Calculations on the initial uptake of (2,4-dimethylpentadienyl)(ethylcyclopentadienyl)ruthenium after the inhibitor bis(dimethylamino)dimethylsilane (100 Pa; a layer with a one-molecule gap in each cell wherever it stays) on bare TiN(100) substrate compared with an amorphous Si₃N₄ substrate exposing 4.3 NH₂ and 4.3 NH sites per nm² (p_precursor = 10 Pa) with transition-state theory on optB88-vdW//r2SCAN+rVV10 (no better than guessing on published processes) (remark: r2SCAN+rVV10 missed its lab check on sticking probabilities; first steps on ideal surfaces, not a film's selectivity; one patch of a glass that a learned potential made; the limits are for a further step that takes 1 s or no time; the slab has a lower form; this approach missed its lab check on selectivity; uptake on Si3N4 may be too low; uptake on TiN(100) is rough) yield a lower-bound log₁₀ uptake-rate ratio, TiN(100)/Si₃N₄, at 150 °C of -13.3, a lower-bound log₁₀ uptake-rate ratio, TiN(100)/Si₃N₄, at 350 °C of 1.1, an upper-bound log10 uptake-rate ratio TiN(100)/Si₃N₄ at 150 °C of -5.3 and an upper-bound log10 uptake-rate ratio TiN(100)/Si₃N₄ at 350 °C of 4.6.